gas-phase ligand exchange Ru(Me-amd)2(CO)2 + BCl3 → Ru(Me-amd)Cl(CO)2 + BCl2N(C(CH3)(NCH3))(CH3), Me-amd: N,N'-dimethylacetamidinate by ωB97M-V//ωB97X-D3(BJ) (remark: not checked against measurements) → transition-state enthalpy at 298 K (relative to the separated reactants, singlet path, step 2 of 2) -40.7 kJ/mol
the gas-phase ligand exchange ReF6 + TiCl4 → ReClF5 + TiCl3F by ωB97M-V//ωB97X-D3(BJ) (remark: not checked against measurements; strong spin-orbit coupling is left out) → transition-state enthalpy at 298 K (relative to the separated reactants, doublet path, step 2 of 2) 47.2 kJ/mol
gas-phase ligand-exchange reaction WBr₅ + BCl₃ → WBr₄Cl + BBrCl₂ by r2SCAN-D4//ωB97X-D3(BJ) (remark: not checked against measurements; strong spin-orbit coupling is left out) → transition-state enthalpy at 298 K (relative to the separated reactants, doublet path, step 2 of 2) 17.7 kJ/mol
the gas-phase ligand exchange RhF6 + Zn(C2H5)2 → Rh(C2H5)F5 + Zn(C2H5)F by PW6B95-D3(BJ)//ωB97X-D3(BJ) (remark: not checked against measurements) → transition-state enthalpy at 298 K (relative to the separated reactants, quartet path, step 2 of 2) -397.3 kJ/mol
the gas-phase oxidative addition Ru(CH2CHCHCH2)(CO)2 + CH4 → RuH(CH2CHCHCH2)(CH3)(CO)2 by PW6B95-D3(BJ)//ωB97X-D3(BJ) (remark: the same calculation in ωB97M-V missed its lab check on activation energies) → transition-state enthalpy at 298 K (relative to the separated reactants, singlet path, step 2 of 2) 71.3 kJ/mol
gas-phase proton-transfer reaction PtHF₅ + H₂ → PtH₂F₄ + HF by r2SCAN-D4//ωB97X-D3(BJ) (remark: the same calculation in ωB97M-V missed its lab check on activation energies; DFT didn't confirm the whole path; a species has a lower, rearranged form; strong spin-orbit coupling is left out) → transition-state enthalpy at 298 K (relative to the separated reactants, triplet path, step 2 of 2) -67.2 kJ/mol
homogeneous gas-phase silylation step In(CH₃)₃ + Si₂Cl₆ → In(SiCl₃)(CH₃)₂ + SiCl₃CH₃ by ωB97M-V//ωB97X-D3(BJ) (remark: not checked against measurements; a lower saddle may exist) → transition-state enthalpy at 298 K (relative to the separated reactants, singlet path, step 1 of 2) 83.4 kJ/mol
the gas-phase protolysis Pt(OH)F5 + H2O → Pt(OH)2F4 + HF by PBE0-D3(BJ)//ωB97X-D3(BJ) (remark: the same calculation in ωB97M-V missed its lab check on activation energies; strong spin-orbit coupling is left out) → transition-state enthalpy at 298 K (relative to the separated reactants, triplet path, step 2 of 2) 51.9 kJ/mol
the gas-phase protolysis Ta(NH2)I4 + NH3 → Ta(NH2)2I3 + HI by r2SCAN-D4//ωB97X-D3(BJ) (remark: the same calculation in ωB97M-V missed its lab check on activation energies) → transition-state enthalpy at 298 K (relative to the separated reactants, singlet path, step 2 of 2) 3.7 kJ/mol
gas-phase ligand-exchange reaction RhCl₃ + SiH₂Cl₂ → RhHCl₂ + SiHCl₃ by r2SCAN-D4//ωB97X-D3(BJ) (remark: not checked against measurements; DFT didn't confirm the whole path; a ground state's spin is unsure; part of the path wasn't followed, so the barrier may be higher) → transition-state enthalpy at 298 K (relative to the separated reactants, triplet path) -59.0 kJ/mol
the gas-phase protolysis Co(EtCp)2 + HCl → Co(EtCp)Cl + EtCpH, EtCpH: 1-ethylcyclopentadiene by PBE0-D3(BJ)//ωB97X-D3(BJ) (remark: the same calculation in ωB97M-V missed its lab check on activation energies; DFT didn't confirm the whole path) → transition-state enthalpy at 298 K (relative to the separated reactants, doublet path, step 2 of 2) 66.8 kJ/mol
homogeneous gas reaction MoOCl₃ + BCl₃ → Mo(BCl₂O)Cl₄ (addition route) by PBE0-D3(BJ)//ωB97X-D3(BJ) (remark: not checked against measurements) → transition-state enthalpy at 298 K (relative to the separated reactants, doublet path, step 1 of 2) -3.1 kJ/mol
gas-phase ligand-exchange reaction ReF₆ + AlCl₃ → ReClF₅ + AlCl₂F by r2SCAN-D4//ωB97X-D3(BJ) (remark: not checked against measurements; strong spin-orbit coupling is left out) → transition-state enthalpy at 298 K (relative to the separated reactants, doublet path, step 2 of 2) -25.3 kJ/mol
the gas-phase ligand exchange Ti(CH3)Cl3 + Al(C2H5)3 → Ti(C2H5)Cl3 + Al(C2H5)2(CH3) by r2SCAN-D4//ωB97X-D3(BJ) (remark: not checked against measurements) → transition-state enthalpy at 298 K (relative to the separated reactants, singlet path, step 1 of 2) 10.1 kJ/mol
gas-phase ligand exchange Ru(CH3)Cp(CO)2 + AlCl3 → Ru(CH3)Cl(CO)2 + AlCpCl2 by ωB97M-V//ωB97X-D3(BJ) (remark: not checked against measurements; a lower saddle may exist) → transition-state enthalpy at 298 K (relative to the separated reactants, singlet path, step 1 of 2) 51.9 kJ/mol
gas-phase ligand-exchange reaction Ti(CH₃)Br₃ + Al(CH₃)₃ → Ti(CH₃)₂Br₂ + Al(CH₃)₂Br by ωB97M-V//ωB97X-D3(BJ) (remark: not checked against measurements; a lower saddle may exist) → transition-state enthalpy at 298 K (relative to the separated reactants, singlet path, step 2 of 2) -9.9 kJ/mol